DFT results

PET-OMAD-S (machine-learned potential) gives Zn3Pd2Sc3Si (P-62m) a shear modulus (Hill average) of 35.28 GPa, a Young's modulus (Hill average) of 94.77 GPa, an elastic constant C11 of 165.1 GPa, an elastic constant C12 of 66.53 GPa, an elastic constant C13 of 93.57 GPa and an elastic constant C33 of 98.28 GPa.

PBEsol predicts that ZnCsP (P63/mmc) has an elastic constant C13 of 9.87 GPa, an elastic constant C33 of 64.94 GPa, an elastic constant C44 of 16.88 GPa, a Poisson's ratio (Hill average) of 0.224, a longitudinal speed of sound in a polycrystal of 3.990 km/s and a transverse speed of sound in a polycrystal of 2.380 km/s.

PET-OMat-S (machine-learned potential) gives AuK3C4N4 (R3c) a formation energy of -0.2 eV/atom.

PBEsol predicts that Ga2CuRh4Cr (P4/mmm) (at 10 GPa) has a density of states within about 0.4 eV of the Fermi level of 0.632 states/eV per atom, a highest zone-centre vibration of the computed cell of 292.3 cm⁻¹ and a largest spin moment on one atom of 2.252 μB.

PET-OMAD-S (machine-learned potential) predicts that AlSc2N3 (C2/m) has a bulk modulus of 211 GPa.

r2SCAN gives Ag3TeF (R3) a formation energy of -0.5 eV/atom.

r2SCAN gives CuCaAs (P63/mmc) a formation energy of -1.0 eV/atom.

PBEsol+DMFT predicts that GaTi2HfB (P4/mmm) has a theoretical band gap of 0.0 eV.